Computed values

| crystal | space group | functional | remark | transverse elastic wave velocity in the polycrystal [km/s] | θD^el [K] |
|---|---|---|---|---|---|
| Co2SnPb3 | Fmm2 | GGA-PBEsol | - | 1.845 | 228.0 |
| WHfTiO₆ | P1, #1 | PET-OMat-S (machine-learned potential) | - | 1.715 | 208.4 |
| ZnCd3P8 | P1 | SevenNet-0 (machine-learned potential) | - | 1.788 | 211.1 |
| YSc2InN4 | Pmm2 | GGA-PBEsol | - | 4.591 | 655.9 |
| Ag₂HgSiS₃Se | Cm, #8 | SOGGA | - | 1.635 | 195.4 |
| Na₃In₃Se₂S₄ | C2/m, #12 | GGA-PBEsol | - | 2.365 | 280.4 |
| SrCaAl₄Pt₂Pb₂ | Amm2, #38 | SevenNet-0 (machine-learned potential) | doubtful: it relaxed to a cell whose proportions differ from the given one's by over 8% | 1.334 | 156.6 |
| NaCd₂InSe₂S₂ | Fmm2, #42 | PET-MAD-S 1.6 (machine-learned potential) | - | 1.653 | 183.6 |
| Al₃PAsSb | P3m1, #156 | GGA-PBEsol | - | 3.201 | 367.9 |
| Rb2K2Ag2AsP | Pm | GGA-PBEsol | - | 1.652 | 177.4 |
| BaGd2O3 | C2/m | r²SCAN | - | 2.865 | 372.2 |
| Ru₃ZrSi₂ | P3̄m1, #164 | PET-OMAD-S (machine-learned potential) | - | 3.424 | 475.5 |
| Ta4Pd5Pt | Cmmm | MACE-MPA-0 (machine-learned potential) | - | 2.144 | 283.0 |
| Mn₆ZnGaSn₄ | P6/mmm, #191 | GGA-PBEsol | - | 2.724 | 347.8 |
| AgHg₂GaSeS₃ | Cm, #8 | GGA-PBEsol | - | 1.639 | 191.0 |
| Hf₃VP₄ | P3m1, #156 | GGA-PBEsol | - | 3.115 | 405.3 |